PBEsol predicts that AgTi₂ZrN [P4/mmm, No. 123] has a density of states within about 0.4 eV of the Fermi level of 0.795 states/eV per atom, a shear modulus (Hill average) of 88.33 GPa, a Young's modulus (Hill average) of 226.3 GPa, an elastic constant C11 of 313.9 GPa, an elastic constant C12 of 110.9 GPa and an elastic constant C13 of 88.27 GPa. PBEsol gives FeRu₂TiC [C2/m, No. 12] a volume of 11.8 Å³/atom. r2SCAN gives CrNaSe₂ [R3m, No. 160] a largest spin moment on one atom of 3.088 μB. Experiment gives CrNaSe2 (R-3m) an ordered moment of 2.36 μB (for Cr, powder neutron diffraction). HISS gives ZnMnHg₄Mg₂Te₈ [I4̄2m, No. 121] a hole mass (harmonic mean over directions) of 0.219 m_e and a largest spin moment on one atom of 4.689 μB. r2SCAN gives the Hf_Nb defect in a sheet of Nb₃Br₈ (triniobium octabromide) (substitution level 1/9) a lattice constant a of 7.151 Å, a height between the outermost atoms of 3.758 Å, a mean distance from the doped site to its 8 nearest neighbours of 2.769 Å and a change in area per atom of 0.846 %. MACE-MPA-0 (machine-learned potential) gives Ni2AuCu [P4mm] a formation energy of 0.07 eV/atom. PET-MAD-S 1.6 (machine-learned potential) gives a (100)-oriented surface of Cu₈Se [I4/mmm, No. 139] (t_film = 11.7 Å) a surface energy of 1.10 J/m2. r2SCAN gives the neutral V_Ti defect (site 3 of 3) in Ti₅Mg [P6̄m2, No. 187] (24-atom simulation cell) a density of states within about 0.4 eV of the Fermi level of 1.132 states/eV per atom. HSE06 predicts that the neutral Siᵢ defect in Ni₄ZrHf₂Si₄ [C2/m, No. 12] (33-atom simulation cell) has a density of states within about 0.4 eV of the Fermi level of 0.273 states/eV per atom. LDA predicts that the (100) surface of Ag3Cu4 [I4/mmm] (5.7 Å film) has a density of states within about 0.2 eV of the Fermi level of 0.299 states/eV per atom. HSE06 gives the (100) surface of Ba2Cu2O3 [C2/m] (6.5 Å film) a computed smallest direct gap of 3.250 eV. BEEF-vdW gives the (11-20) surface of Co4PdNi [P-6m2] (6.3 Å film) a net magnetic moment of 1.36 μB/atom. OFR2 gives a (100) surface slab of Ni₅Pd₄Fe₄ (thickness t ≈ 9 Å (ordered-cell indices)) a density of states within about 0.2 eV of the Fermi level of 0.789 states/eV per atom, a spin polarisation near the Fermi level of -64.54 % and a largest spin moment on one atom of 3.190 μB. r2SCAN gives a neutral Nb vacancy (site 2 of 3) in Nb5Ge [Cmmm] (24-atom cell) (remark: doubtful: the result may have an error that comes from the set-up or the analysis) a mean outward shift of the defect site's first shell of neighbours of -0.015 Å. TPSSh gives Al₃Mn₃Si₂Ge [Fmm2, No. 42] a computed band gap of 1.42 eV. PBEsol gives a (010) film of InPd4Sb3 (about 11 Å thick (on the ordered crystal's own axes), with Bi for the outermost Sb) a mean distance to the nearest neighbour of 2.678 Å, a height between the outermost atoms of 11.40 Å and a distance from a replaced site to the nearest atom of the rest of the film of 2.692 Å. MS1 predicts that UNCl (uranium nitride chloride) [P4/nmm, No. 129] has a net magnetic moment of 0.67 μB/atom. optPBE-vdW predicts that a (112̄0) surface slab of CuScO₂ (around 10 Å in thickness) has an ionization energy of 4.54 eV. r²SCAN+SOC predicts that Pd₂BaSb₂ [P4/nmm, No. 129] has a density of states within about 0.2 eV of the Fermi level of 0.511 states/eV per atom. r2SCAN predicts that the neutral V_Al defect (next to 8 Ru) in Al₃Ru₄B₂ [P4/mmm, No. 123] (36-atom simulation cell) has a density of states within about 0.4 eV of the Fermi level of 0.397 states/eV per atom. PET-OMAD-S (machine-learned potential) predicts that Hf3Zr3GaBi2 [P-62m] has a bulk modulus of 104 GPa. r²SCAN+SOC gives the (010) surface of Ag2CdGeSe3Te [Cm] (16.8 Å film) (remark: doubtful: it includes the strain energy of another functional's geometry) a surface energy of 0.34 J/m2. PBEsol predicts that the As_Si defect in TaSi₂ (tantalum disilicide) [P3₁12, No. 151] (substitution level 1/18) has a substitution energy of 0.62 eV. r²SCAN+rVV10 gives the (010) surface of Y2PdAuAl4 [Amm2] (6.5 Å film) a work function of 4.14 eV.